First-principles data

Compound; Symmetry; System; Functional; Remark; Formation energy [eV]
alpha-GeTe; R3m; Vac_Ge⁰ defect, 32-atom host supercell, Te-rich regime; DFT-PBE; doubtful: it includes the strain energy of another functional's geometry; 0.65
Al2BAs3; P3m1; Vac_Al⁰ defect (site 1 of 2), vs. pure elements, 24 atoms/cell; DFT-PBE; doubtful: it includes the strain energy of another functional's geometry; 2.27
In2AlN3; Imm2; neutral H interstitial, 30-atom cell, from the pure elements; DFT-PBEsol; -; 1.09
HfZr2TiO8; Cmmm; neutral O vacancy (next to 1 Ti and 2 Zr), 24-atom cell, from the pure elements; DFT-PBEsol; -; 6.57
O3-NaCrO2; R-3m; neutral Cr vacancy, 28-atom cell, from the pure elements; DFT-r2SCAN; "not the ground state; doubtful"; 5.64
WS2; -; Vac_W⁰ defect in a sheet, 36-atom host supercell, S-rich regime; DFT-PBEsol; -; 4.34
HfZrSe3Te; P3m1; Vac_Hf⁰ defect, vs. pure elements, 24 atoms/cell; DFT-r2SCAN; doubtful: it includes the strain energy of another functional's geometry; 5.07
HfTiN2; P1; neutral Ti vacancy (site 1 of 3), 24-atom cell, from the pure elements; DFT-r2SCAN; doubtful: it includes the strain energy of another functional's geometry; 2.33
Ga6P5As; Cm; neutral Ga vacancy (site 6 of 6), 36-atom cell, from the pure elements; SevenNet-0 (machine-learned potential); -; 1.67
Hf2TiCN2; Imm2; neutral N-on-C antisite, 30-atom cell, from the pure elements; DFT-r2SCAN; doubtful: it includes the strain energy of another functional's geometry; -1.47
GeSb2Se4; -; Vac_Se⁰ defect (site 2 of 4) in a sheet, vs. pure elements, 28 atoms/cell; DFT-r2SCAN; doubtful: it includes the strain energy of another functional's geometry; 1.63
Sn3Ge4Si3; P1; Vac_Ge⁰ defect (next to 2 Ge, 1 Si and 1 Sn), vs. pure elements, 30 atoms/cell; DFT-PBEsol; doubtful: a label or description may not fit the structure that was computed; 1.62